First-principles data

Formula & Space group & Functional & Remark & Formation energy [eV per atom] \\
\hline
orthorhombic TiFeB$_{2}$ & Amm2 & optB88-vdW & doubtful: it includes the strain energy of another functional's geometry & -0.65 \\
Mg5Se4Te & R3m & HSE06 & - & -1.32 \\
Pb7Si & R3m & HSE06 & - & 0.32 \\
HfZr2O3 & P-62c & PBEsol & - & -2.74 \\
MgAg2SiS4 & I-4 & PBEsol & - & -0.67 \\
trigonal LaAgCdSb$_{2}$ & P3m1 & r²SCAN & - & -0.67 \\
Y2NiZn & P4/mmm & rMS-RPBEl & - & -0.36 \\
tetragonal CaGa$_{3}$Al & I4mm & PBEsol & - & -0.34 \\